| formula | symmetry | functional | remark | electron effective mass [electron masses] |
|---|---|---|---|---|
| TaCs2OBr5 | I4mm, no. 107 | DFT-PBEsol | doubtful | 1.12 |
| Cs2Na2HfTe4 | C222 | DFT-r2SCAN | doubtful | 1.34 |
| ordered FrCdBr0.5Cl2.5 | Amm2, no. 38 | DFT-PBEsol | - | 0.35 |
| CdPbSnO2Cl2 | Cm, no. 8 | BEEF-vdW | - | 0.58 |